compound & space group & case & theory & remark & result \\
\hline
hydroxylated m-ZrO2(-111) at a bridging OH coverage of 4.5 nm⁻² & - & surface O atom (bonded to H and Zr, and to Si of the adsorbate; 0.5 Å above the adsorbate-free surface's top heavy atom) beside reacted SiH2Cl2 (split into SiH2 (on O) and 2 × Cl (on Zr)), coverage 0.75 per nm² & r²SCAN+rVV10 & other products may be lower & O–H bond length 0.96 angstrom; O–Zr bond length 2.33 angstrom; O–Si(ads) bond length 1.73 angstrom \\
elementary step NH3* + F* ⟶ NH2* + HF* on F-precovered Mo(321) at 7.2 F per nm² & - & 1.11 nm² cell & harmonic transition-state theory on RPBE//rev-vdW-DF2 & - & log10 of the forward rate constant in s⁻¹ at 200 °C, per site at unit coverages -1.1; log10 of the forward rate constant in s⁻¹ at 300 °C, per site at unit coverages 1.3; log10 of the forward rate constant in s⁻¹ at 400 °C, per site at unit coverages 2.9 \\
gaseous TaMeCl3 & - & name: trichloro(methyl)tantalum & ωB97M-V//ωB97X-D3(BJ) & a ground state's spin is unsure & anion energy change on optimisation from the neutral molecule's geometry -0.27 eV \\
bare monoclinic HfO2(-111) & - & N atom (in C4H12NSi; bonded to 2 C and Si, and to Hf of the surface) of reacted SiMe2(NMe2)2 (split into C4H12NSi (on Hf and O) and C2H6N (on Hf)), coverage 0.76 per nm² & PBEsol ΔSCF on r²SCAN+rVV10 geometries & not checked against measurements; other products may be lower & ΔEb(N 1s) vs. N bound to 2 C and one Si in gaseous (CH3)2Si[N(CH3)2]2 0.93 eV \\
Cu/Cu(111), single adatom at a B-type step with alternating Cu and Co edge atoms & - & - & transition-state theory on PBEsol & the same calculation in r2SCAN+rVV10 missed its lab check on barriers; the added element's arrangement is assumed & hopping rate per path along the step edge, at its foot, at 25 °C 720000 s⁻¹; hopping rate per path along the step edge, at its foot, at 100 °C 1.5e+07 s⁻¹; hopping rate per path along the step edge, at its foot, at 250 °C 4.5e+08 s⁻¹; hopping rate per path along the step edge, at its foot, at 400 °C 3e+09 s⁻¹ \\
gas-phase DEA pathway from SiF(NH2) to the fragment anion NH2⁻ and its neutral counterpart SiF & - & - & B2GP-PLYP-D3(BJ)//ωB97X-D3(BJ) & not checked against measurements & 0 K thermochemical threshold energy 3.93 eV \\
titanium (Ti) & No. 194 & random substitution of titanium by phosphorus, 12.0 per 100 lattice sites & DFT (PBEsol) & the lattice partly rebuilt itself on relaxing; a cell changed shape, which a film might not allow & DOS at EF 1.2 states/(eV atom) \\
SnO2:Zr (P42/mnm, 3.12% of Sn sites, [Zr] = 8.6×10²⁰ cm⁻³) & - & periodic array of neutral dopants, at the undoped r2SCAN lattice, no spin-orbit coupling & DFT (r2SCAN) & the same calculation in HSE06 missed its lab check & theoretical shift in bandgap energy from the undoped to the doped crystal (host-like band edges) 0.140 eV \\
rearranged bare (010)-oriented beta-Ga2O3 surface that has adsorbed 0.7 × 10¹⁴ HF molecules/cm² & - & 1.37 nm² cell & r²SCAN+rVV10 & a rebuilt layer, which a real surface needn't reach & ΔV_vac relative to the unmodified surface, referenced to the bulk-like potential in the slab interior -0.29 eV \\
low-density a-InGaZnO4 (ρ = 5.24 g/cm³) & - & O atom (bonded to 1 In, 1 Ga and 1 Zn; 2.82 Å from the defect) at an O vacancy holding two H (charge +2; as one H on metal and a hydroxyl; the missing O was bonded to 2 Ga and 1 Zn; nearest metals Ga at 1.8 Å, Zn at 2.0 Å, Ga at 2.7 Å, Zn at 3.1 Å and Zn at 3.6 Å) & DFT (r2SCAN) & such values missed their lab check; a learned potential made the glass & C_Q (e²qQ/h) of ¹⁷O 5.66 MHz; ηQ 0.15 \\
clean Si(001)-2×1 & - & band of the Si-H stretch of SiH2 bonded to C and Si (2 modes per cell) at the reacting site after the step SiH3CH3(g) → SiH2CH3* + H* (at the two atoms of one dimer (bare Si and bare Si)), 2.4 nm² cell & DFT (PBEsol) & the product may have lower forms & intensity-weighted average harmonic wavenumber 2116 cm^-1 \\
O vacancy close to the Si(110)/SiO2 interface & - & 0.2 Å into the amorphous SiO2 from interface 1, at a site bonded to 2 Si, Fermi level at the VBM of Si, against O2 molecules & DFT (r2SCAN) & one site in one model; not checked against measurements & formation energy (q = +1) 6.33 eV; formation energy (q = 0) 4.58 eV \\
gas-phase protolysis Pt(acac)2 + N2H4 → Pt(NH2NH)(acac) + Hacac & - & Hacac: acetylacetone (enol), acac: acetylacetonate & ωB97X-D3(BJ) & - & d(Pt-O) for the reacting bond of reactant 1 1.99 angstrom; Pt–O Mayer bond order in the first reactant (reacting bond) 1.21; first reactant's Hirshfeld charge on platinum 0.34 e; second reactant's reacting H–N bond length 1.02 angstrom; H-N Mayer BO (reacting bond, reactant 2) 0.99 \\
hydroxylated α-Al2O3(0001), with 15.3 bridging OH per nm² & - & loss peak (mostly the O-H stretch of OH bonded to two Al; the higher in wavenumber of 2 such) in the infrared difference spectrum (after less before, reacting groups only, field normal to the surface, 20 cm-1 line width) of the step O-H* + Hf(OMe)4 → O-Hf(OMe)3* + MeOH, 1.4 nm² cell & r²SCAN+rVV10 & not checked against measurements; the product may have lower forms & IR int. loss (normalized per cell, height-matched single line) 25 km/mol \\
reaction ZrCl4* + SiH3* → ZrCl3* + SiH3Cl* on Si-terminated ZrSi2(021) (axes c < a < b) & - & - & RPBE//rev-vdW-DF2 & this method puts whole depositions too far uphill & reaction energy for separately adsorbed reactants and products 0.52 eV \\
reaction Ru(tmm)* + O* → Ru(CH2C(CH)CH2)* + OH* on Ru(10-15) & - & tmm: trimethylenemethane & rev-vdW-DF2 & - & d(C–H) at the transition state for the bond being cleaved 1.53 angstrom; dTS(H-O), forming bond 1.22 angstrom; absolute value of the transition-state imaginary frequency, frozen slab 1490 cm^-1; q_Bader(ads) at the TS -1.09 e; ZPVE correction to the forward barrier height -0.14 eV \\